Simulation summary

1. monoclinic KNaScF5 (C2/c): r²SCAN electron mass 14° off the c-axis 0.99 m_e, me* at 14° from the (100) plane normal 1.7 m_e, me* along b 1.8 m_e
2. trigonal Ra3Ir2H12 (P-3m1): r²SCAN electron mass m* in the basal (ab) plane 1.1 m_e, electron mass parallel to the c-axis 0.89 m_e
3. monoclinic diuranium pentoxide (U2O5) (C2/c): r²SCAN+U electron mass parallel to the c-axis 1.6 m_e, me* along b 2.3 m_e
4. C5H7Cl2N5 (Pnma): r²SCAN+rVV10 electron mass parallel to the c-axis 2.1 m_e, electron mass parallel to the a-axis 2.2 m_e, me* along b 3.8 m_e
5. rhombohedral CdGaAsS (R3m): r²SCAN electron mass m* in the basal (ab) plane 0.073 m_e, electron mass parallel to the c-axis 0.12 m_e
6. monoclinic Ta2Si2O8(SO4) (Cc): r²SCAN electron effective mass at 14° from the a axis 4.6 m_e, effective electron mass at 14° to the ab-plane normal 5.5 m_e, me* along b 10 m_e
7. Rb4VS4 (P42/nmc): r²SCAN+rVV10 electron mass m* in the basal (ab) plane 6.0 m_e
8. monoclinic K3La(AsO4)2 (P21): r²SCAN me* along b 0.51 m_e, electron mass 32° off the c-axis 0.52 m_e, me* at 32° from the (100) plane normal 0.57 m_e
9. PuSe2Br2 (P-1): r²SCAN+rVV10 electron mass parallel to the a-axis 23 m_e
10. Tl2MgSn2S6 (C2/m): r²SCAN+rVV10 electron mass 16° off the c-axis 0.35 m_e, me* at 16° from the (100) plane normal 0.40 m_e, me* along b 1.0 m_e
11. tetragonal LaAgSe2 (P-421m): r²SCAN+rVV10 electron mass m* in the basal (ab) plane 0.34 m_e, electron mass parallel to the c-axis 0.27 m_e
12. SrPuO2(TeO3)2 (C2/m): r²SCAN+rVV10 me* along b 2.5 m_e
13. trigonal FeBPO4(OH)2 (P3221): r²SCAN+U electron mass m* in the basal (ab) plane 37 m_e, electron mass parallel to the c-axis 21 m_e
14. monoclinic NaTaS3 (C2/c): r²SCAN electron mass parallel to the c-axis 1.4 m_e, me* along b 2.6 m_e, effective electron mass along a* 5.0 m_e
15. monoclinic C14H15NOS (Pc): r²SCAN+rVV10 me* along b 1.4 m_e, electron mass parallel to the c-axis 3.6 m_e, electron mass parallel to the a-axis 22 m_e
16. monoclinic Na2ZnBe2O4 (C2/m): r²SCAN effective electron mass at 12° to the [10−1] direction 0.40 m_e, me* along b 0.44 m_e, effective electron mass at 29° to the [101] direction 0.50 m_e
17. C11H17NO9Zn (P1): r²SCAN+rVV10 electron mass 15° off the c-axis 16 m_e, electron effective mass at 19° from the b axis 19 m_e
18. orthorhombic palladium tetrafluoride (PdF4) (Fdd2): r²SCAN me* along b 5.9 m_e, electron mass parallel to the c-axis 7.3 m_e, electron mass parallel to the a-axis 8.7 m_e
19. tetragonal Cu2InAlTe4 (I-42m): r²SCAN+rVV10 electron mass m* in the basal (ab) plane 0.18 m_e, electron mass parallel to the c-axis 0.28 m_e
20. triclinic C16H12ClNO3 (P-1): r²SCAN+rVV10 effective electron mass m*e (∥ [110]) 4.3 m_e, effective electron mass at 5° to the [1−10] direction 16 m_e
21. C15H13NO3 (P-1): r²SCAN+rVV10 effective electron mass at 19° to the ab-plane normal 2.0 m_e, electron effective mass at 15° from the b axis 3.9 m_e, electron effective mass at 29° from the a axis 23 m_e
22. KAg3O2 (Ibam): r²SCAN electron mass parallel to the c-axis 0.84 m_e, me* along b 1.2 m_e, electron mass parallel to the a-axis 1.7 m_e
23. AcInTe2 (R-3m): r²SCAN+rVV10 electron mass m* in the basal (ab) plane 0.42 m_e, electron mass parallel to the c-axis 0.96 m_e
24. Al2Se3 (P3m1): r²SCAN+rVV10 electron mass m* in the basal (ab) plane 0.32 m_e, electron mass parallel to the c-axis 0.52 m_e